Cu$_{2}$BaSiS$_{4}$ [I$\bar{4}$2m] by TASK (remark: doubtful) -> electron effective mass 0.49 m_0
CdLiRbF$_{6}$ [P312] by HSE03 -> mean density of states in a window of roughly ±0.2 eV centred on E$_{F}$ 0.961 states/eV per atom